According to RPBE, a Si dangling bond (backed by two Si and one Ge, a centre of the Pb family) near the interface of SiO$_{2}$ on Si$_{0.5}$Ge$_{0.5}$(001) pseudomorphic to Si (0.9 Å into the Si0.5Ge0.5 from interface 1, total charge 0, reaction: Si• + HCl → Si-Cl + H) (remark: one path at one site in one model; the released atom ends up bonded, not free; the products have a lower arrangement; not checked against measurements) has an E$_{FS}$ − E(DB⁰) − E(HCl, gas) of 0.79 eV. At the hybrid DFT (HSE06) level, a Ge•(Si₂Ge) dangling bond near the relaxed Si$_{0.75}$Ge$_{0.25}$(001)/SiO$_{2}$ boundary (0.9 Å into the Si0.75Ge0.25 from interface 1, total charge 0, reaction: Ge• + HCl → Ge-Cl + H) (remark: one path at one site in one model; the released atom ends up bonded, not free; an end point may not be fully relaxed; the path dips below its end; the products have a lower arrangement; not checked against measurements) shows an E$_{FS}$ − E(DB⁰) − E(HCl, gas) of 0.85 eV. According to HISS, As_2O≡Ga• near Al$_{2}$O$_{3}$ on cation-terminated In$_{0.5}$Ga$_{0.5}$As(001) (0.5 Å into the In0.5Ga0.5As from interface 1, the upper cation-terminated (001) face of In0.5Ga0.5As against Al2O3, total charge 0, reaction: among the atoms of Ga• + HCl, a step that breaks As-In, In-O, O-Al and Cl-H and forms In-O, In-Cl, Ga-H and Al-O) (remark: one path at one site in one model; not checked against measurements) has an E$_{FS}$ − E(DB⁰) − E(HCl, gas) of -0.58 eV.